Computed values

According to PBEsol, Cd4SeSTe2 [Aem2] has a lowest zone-center optical phonon frequency (negative if imaginary) of 30.15 1/cm. According to PET-OMat-S (machine-learned potential), Ti$_{2}$FeIr$_{2}$PdTl$_{2}$ [P$\bar{4}$m2] has a lowest zone-center optical phonon frequency (negative if imaginary) of 70.40 1/cm. At the SevenNet-0 (machine-learned potential) level, YAgSe2 [R-3m] shows a lowest zone-center optical phonon frequency (negative if imaginary) of 17.29 1/cm. According to MACE-MPA-0 (machine-learned potential), NiCuAl [Imma] has a lowest zone-center optical phonon frequency (negative if imaginary) of -102.3 1/cm. At the PET-OMAD-S (machine-learned potential) level, SrTiIrGa [F$\bar{4}$3m] shows a lowest zone-center optical phonon frequency (negative if imaginary) of 112.3 1/cm. At the SevenNet-l3i5 (machine-learned potential) level, AlIn$_{2}$N$_{2}$P [Imm2] shows a lowest zone-center optical phonon frequency (negative if imaginary) of 90.29 1/cm. According to PET-OMAD-S+D3(BJ) (machine-learned potential), C$_{8}$H$_{10}$ClN$_{3}$O [P$\bar{1}$] (remark: doubtful: it relaxed to a cell whose proportions differ from the given one's by over 8%) has a lowest zone-center optical phonon frequency (negative if imaginary) of 49.55 1/cm. At the PBEsol level, Ba$_{2}$MgCd$_{4}$Al$_{3}$ [P$\bar{4}$m2] shows a lowest zone-center optical phonon frequency (negative if imaginary) of 55.37 1/cm. At the r2SCAN level, Ga$_{4}$AlAs$_{5}$ [I$\bar{4}$] (+1.5% biaxial strain in the (001) plane) shows a lowest zone-center optical phonon frequency (negative if imaginary) of 96.38 1/cm. At the PBEsol level, MnAgGa$_{2}$Te$_{4}$ [I$\bar{4}$2m] shows a lowest zone-center optical phonon frequency (negative if imaginary) of 39.58 1/cm. According to LDA, Mn4Co3Fe [P4/mmm] has a lowest zone-center optical phonon frequency (negative if imaginary) of 124.1 1/cm. At the PET-OMAD-S (machine-learned potential) level, RhPtCu$_{2}$Al$_{2}$ [Fmm2] shows a lowest zone-center optical phonon frequency (negative if imaginary) of -128.8 1/cm. At the PBEsol level, Cd2Pt6Si [C2/m] shows a lowest zone-center optical phonon frequency (negative if imaginary) of 49.10 1/cm. At the SevenNet-0 (machine-learned potential) level, Cr3In [Pm-3n] shows a lowest zone-center optical phonon frequency (negative if imaginary) of 89.22 1/cm. At the SevenNet-l3i5+D3(BJ) (machine-learned potential) level, SrCd2Br6 [C2/m] shows a lowest zone-center optical phonon frequency (negative if imaginary) of 21.78 1/cm. According to PET-OMat-S (machine-learned potential), BaCuTiH$_{6}$ [F$\bar{4}$3m] has a lowest zone-center optical phonon frequency (negative if imaginary) of 120.1 1/cm. At the SevenNet-0+D3(BJ) (machine-learned potential) level, lithium metastannate [Cmc2$_{1}$] shows a lowest zone-center optical phonon frequency (negative if imaginary) of 94.59 1/cm. At the SevenNet-l3i5 (machine-learned potential) level, Ca2ZrSnO6 [Pm] shows a lowest zone-center optical phonon frequency (negative if imaginary) of 45.12 1/cm. According to PET-OMat-S (machine-learned potential), Y$_{2}$Mn$_{3}$FeSi$_{4}$ [P$\bar{4}$m2] has a lowest zone-center optical phonon frequency (negative if imaginary) of 112.4 1/cm. At the SevenNet-0 (machine-learned potential) level, In$_{2}$Ga$_{2}$PSb$_{3}$ [R$\bar{3}$m] shows a lowest zone-center optical phonon frequency (negative if imaginary) of 20.29 1/cm. According to PET-OMat-S (machine-learned potential), CaOsN$_{3}$ [Cmcm] has a lowest zone-center optical phonon frequency (negative if imaginary) of -172.8 1/cm. According to PBEsol, InAlPAs [Pmm2] (at 6 GPa) has a lowest zone-center optical phonon frequency (negative if imaginary) of 62.17 1/cm, an average ε$_{∞}$ of 10.08 and a mean long-wavelength refractive index of 3.174. According to PBEsol, CoNi2In3 [P4/mmm] has a lowest zone-center optical phonon frequency (negative if imaginary) of 87.77 1/cm. At the MACE-MPA-0 (machine-learned potential) level, KGdSSe [R3m] shows a lowest zone-center optical phonon frequency (negative if imaginary) of 89.16 1/cm. According to rigid-ion Morse (force field), BaAl$_{2}$ZrO$_{6}$ [R32] has a lowest zone-center optical phonon frequency (negative if imaginary) of -228.4 1/cm. At the SevenNet-l3i5 (machine-learned potential) level, Mg$_{2}$Zr$_{2}$PdPtIn$_{2}$ [P$\bar{4}$m2] shows a lowest zone-center optical phonon frequency (negative if imaginary) of -43.08 1/cm. At the SevenNet-0 (machine-learned potential) level, FeCuNi$_{5}$ [Imm2] shows a lowest zone-center optical phonon frequency (negative if imaginary) of 68.72 1/cm. According to PET-OMat-S (machine-learned potential), RuIrNi3Al5 [P4mm] has a lowest zone-center optical phonon frequency (negative if imaginary) of 78.62 1/cm. At the PET-OMat-S (machine-learned potential) level, Cs$_{3}$NaS$_{2}$ [P$\bar{4}$m2] shows a lowest zone-center optical phonon frequency (negative if imaginary) of -56.05 1/cm. According to MACE-MPA-0 (machine-learned potential), NaCdBr$_{3}$ [R$\bar{3}$] has a lowest zone-center optical phonon frequency (negative if imaginary) of 42.07 1/cm. According to PET-MAD-S 1.6 (machine-learned potential), Cd$_{3}$PtGa$_{3}$Ge$_{2}$ [P$\bar{6}$2m] has a lowest zone-center optical phonon frequency (negative if imaginary) of 49.67 1/cm. At the PET-OMat-S (machine-learned potential) level, HgMg2Sc [No. 139] shows a lowest zone-center optical phonon frequency (negative if imaginary) of 56.30 1/cm.